atomic H adsorbed on Al-terminated γ-TiAl(110) precovered with 10.2 CH3 per nm², slab cell with a surface area of 1.37 nm²
functional: rev-vdW-DF2
remark: the surface itself rearranges; the layer rearranges into a lower form than its reference; may include a further rebuilding of the surface
total net Bader charge summed over the adsorbate atoms: -0.76 e
change in work function due to adsorption: -0.02 eV
highest-frequency harmonic mode of the adsorbate: 1298 cm^-1

α-cristobalite SiO2(101) with 4.9 single silanols per nm², then modified (added HF: 4.9 per nm²), recoil ejection of F from the surface, kick along the outward normal to the F atom, which has no covalent bonds to the surface and lies 1.97 Å below the highest atom, 1.63 nm² cell at 0 K, one trajectory after a recoil of 3.608 eV, the departing fragment being the kicked atoms with any ligands that hung on them, less any that have broken away
functional: r²SCAN molecular dynamics
remark: may be off, as the trajectory didn't conserve energy well
sphere-projected magnetic moment of the leaving fragment at 8.79 fs: 0.00 Bohr magnetons
sphere-projected magnetic moment of the leaving fragment at 23.79 fs: 0.00 Bohr magnetons
sphere-projected magnetic moment of the leaving fragment at 39.16 fs: 0.00 Bohr magnetons
sphere-projected magnetic moment of the leaving fragment at 53.6 fs: 0.00 Bohr magnetons
sphere-projected magnetic moment of the leaving fragment at 68.94 fs: 0.00 Bohr magnetons
sphere-projected magnetic moment of the leaving fragment at 84.17 fs: 0.00 Bohr magnetons

adsorbate-free AlN(10-10), ordered monolayer of the sulfonic acid C6H6O3S (R-SO3H → RSO3* + H*, R = phenyl, H* on a surface anion), coverage 4.32 molecules nm⁻², 2 per surface cell
functional: rev-vdW-DF2
remark: this kind of calculation missed its lab check; such changes were mostly too negative
work function change upon coating (vacuum level shift, no band bending): -1.44 eV

second intermediate in the aqueous cleavage of the Si-N bond of Si(OH)2F-NHSiH3 (a cluster model of silicon nitride) by HF with H3PO4, 3 further explicit waters, etchant at 1 mol/L, its parts already together, associative path; at this point: adduct
functional: ωB97M-V/SMD//B3LYP-D4
Wiberg bond index of the Si–N bond to the leaving group: 0.41
IAO atomic charge at the Si centre: 1.89 e
leaving-nitrogen IAO charge: -0.93 e

a-HfO2 (6.7 F/nm²), surface Hf atom (bonded to 4 O and 2 F, and to F of the adsorbate; 3.2 Å below the adsorbate-free surface's top heavy atom) beside intact adsorbed SiF4, adsorbed at a surface density of 0.84 × 10¹⁴ per cm²
functional: r²SCAN ΔSCF on r²SCAN+rVV10 geometries
remark: its lab check passed, but had no case like this; one small patch, and a learned potential made the glass; the surface is metastable, as it has a lower form; its calibration, in a metal, may not carry over; a bond of the surface opens; less sure for a transition metal in a compound
Hf 4f7/2 core ionization energy (relative to the vacuum level of the surface with no adsorbate, calibrated using one experimental peak): 22.90 eV

the reaction CHCHCHCC* → CCHCHCC* + H* on Ir(100)
functional: rev-vdW-DF2
d(C–H) at the transition state for the bond being cleaved: 1.56 Å
abs(ν_imag) at the TS, rigid slab: 985 cm^-1
Bader charge on the adsorbate in the transition state (net): -0.66 e
ZPVE correction to the forward barrier height: -0.23 eV

bare non-crystalline Al2O3, surface Al atom (bonded to 5 O; 2.4 Å below the adsorbate-free surface's top heavy atom) beside reacted acetylacetone (enol) (split into C5H7O2 (on Al) and H (on O)), adsorbed at a surface density of 0.90 × 10¹⁴ per cm²
functional: PBEsol ΔSCF on r²SCAN+rVV10 geometries
remark: one small patch, and a learned potential made the glass; other products may be lower
ΔE_B(Al 2p3/2) relative to the substrate line: 0.04 eV

vitreous MgAl2O4, one H2O molecule, at the top of the barrier in one periodic cell's bottleneck, closest contact 1.47 Å between H of the gas and O of the glass, opening centred 1.09 Å from the nearest atom of the undisturbed structure
functional: r²SCAN+rVV10
remark: a learned potential made the glass; bonds of the glass change; for the intact gas, which may also react with the glass; the gas reacts beyond the saddle
net AIM charge on the molecule: -0.10 e
length of the molecule's longest bond: 1.011 Å
max. atomic displ. (host atoms): 1.04 Å
glass strain energy: 2.73 eV

monoclinic ZrO2 in P21/c, Si_Zr-N_O associate, charge +2, spin 1/2, on the O site with 3 Zr at a mean 2.09 Å, about C1 symmetry, nucleus: N with 1 O at 1.36 Å, 1 Si at 1.84 Å and 1 Zr at 2.24 Å, part of the defect and with the most spin
functional: HSE06 hybrid DFT
principal component of A(¹⁴N) with the smallest absolute value: -1.40 MHz
intermediate-magnitude principal value of the ¹⁴N hyperfine tensor: -3.85 MHz
largest-magnitude principal component of the nitrogen-14 hyperfine interaction: 120 MHz
core-polarization contribution to the ¹⁴N isotropic hyperfine coupling constant: -40.9 MHz

CH3NH2(ads) → CH3(ads) + NH2(ads) on Al/Cu-terminated θ CuAl2(101)
functional: harmonic transition-state theory on optB88-vdW//rev-vdW-DF2
remark: the same calculation in rev-vdW-DF2 missed its lab check on barriers
log10 of the forward rate coefficient in s⁻¹ at 200 °C: -3.5
log10 of the forward rate coefficient in s⁻¹ at 300 °C: -0.6
log10 of the forward rate coefficient in s⁻¹ at 400 °C: 1.4
log10 of the reverse rate constant in s⁻¹ at 300 °C, per site at unit coverages: -8.3
log10 of the reactive sticking probability at 300 °C: -8.3

2H-phase MoTe2 (P63/mmc) with 1% O-for-Te substitution (dopant concentration 2.6×10²⁰ cm⁻³), layered bulk, neutral dopants in a periodic supercell, undoped r2SCAN+rVV10 lattice parameters, without SOC
functional: LAK on r²SCAN+rVV10 geometries
remark: not checked against measurements
rms electron–defect scattering matrix element of the dopant multiplied by supercell volume Ω, for q = 0.71 Å⁻¹ at 0.00 eV from the conduction band edge: 35 eV Å³

two-dimensional HfOCl2 monolayer with the NbOI2-type lattice, structure relaxed starting from a polar configuration
functional: HSE06 on r²SCAN+rVV10 geometries
remark: not checked against measurements; it has no polar well; another form is lower than the polar one
VBM at Γ relative to the vacuum level above: -8.129 eV
Γ-point CB edge position vs. top vacuum level: -4.055 eV